First-principles data

[rev-vdW-DF2] Ag3 In1 Pd3 Sb1 in Imm2: D(E) averaged from about 0.2 eV below to about 0.2 eV above EF = 0.378 states/eV per atom
[r2SCAN+D3(BJ)] Hf2 Te6 Ti1 in C2/m: D(E) averaged from about 0.2 eV below to about 0.2 eV above EF = 0.286 states/eV per atom
[HSE06] Mo1 N4 Ti1 V2 in P6̄m2, in the V₂MoCrN₄ lattice: D(E) averaged from about 0.2 eV below to about 0.2 eV above EF = 0.349 states/eV per atom, shear modulus (VRH average) = 250.5 GPa, polycrystalline Young's modulus (Hill) = 630.9 GPa, second-order elastic constant C11 = 686.2 GPa, second-order elastic constant C12 = 309.1 GPa, second-order elastic constant C13 = 250.4 GPa
[r2SCAN+rVV10] Se6 Sn1 Ta1 Zr1 in Cm, in the ZrTaSnS₆ lattice: D(E) averaged from about 0.2 eV below to about 0.2 eV above EF = 0.214 states/eV per atom, shear modulus (VRH average) = 38.61 GPa, polycrystalline Young's modulus (Hill) = 98.12 GPa, isotropic Poisson ratio (VRH) = 0.271
[r²SCAN] CaTiPt6 in P4/mmm: D(E) averaged from about 0.2 eV below to about 0.2 eV above EF = 0.703 states/eV per atom
[r2SCAN+rVV10] Al3 Hf3 Pd2 in P6̄2m, uniaxial [11̄00] strain of -3%: D(E) averaged from about 0.2 eV below to about 0.2 eV above EF = 0.506 states/eV per atom
[MGGAC] Ni1 Pd1 Si5 Sr1 in Imm2, in the SrPdNiGa₅ lattice: D(E) averaged from about 0.2 eV below to about 0.2 eV above EF = 0.328 states/eV per atom
[PBEsol] Ag2 Al2 Co1 Cu1 Ti2 in P4̄m2, in the Ti₂Rh₂CoCuAl₂ lattice: D(E) averaged from about 0.2 eV below to about 0.2 eV above EF = 0.563 states/eV per atom
[r²SCAN] Ir1 O3 Ti1 in R3̄m (remark: doubtful: it relaxed to a cell whose proportions differ from the given one's by over 8%): D(E) averaged from about 0.2 eV below to about 0.2 eV above EF = 0.485 states/eV per atom, spin polarization P close to the Fermi level = 70.20 %, max. atomic spin moment ms = 1.444 μB
[HSE03] Cu3 Fe1 in I4/mmm, in the FeIr₃ lattice: D(E) averaged from about 0.2 eV below to about 0.2 eV above EF = 0.243 states/eV per atom, spin polarization P close to the Fermi level = 5.14 %, max. atomic spin moment ms = 3.557 μB
[r²SCAN] Nb1 O4 Pb2 in I4/mmm: D(E) averaged from about 0.2 eV below to about 0.2 eV above EF = 0.391 states/eV per atom
[vdW-DF-cx] Ba1 Ir1 La2 in R3̄m, (0001) biaxial strain, ε = -0.5%: D(E) averaged from about 0.2 eV below to about 0.2 eV above EF = 0.935 states/eV per atom, E_strain = 0.366 meV atom⁻¹, mean biaxial stress (tension positive) = -0.349 GPa